At the r²SCAN+rVV10 level, Sb8Te9 (space group #166) shows a net spin moment of 0.00 μ_B/atom.

According to r²SCAN+rVV10, NaSrZn3Si (space group #69) has a net spin moment of 0.00 μ_B/atom.

According to r²SCAN+U, Ti6VO12 (space group #1) has a net spin moment of 0.26 μ_B/atom.

At the DFT-HSE06 level, La2GeH2 (space group #164) shows a net spin moment of 0.00 μ_B/atom.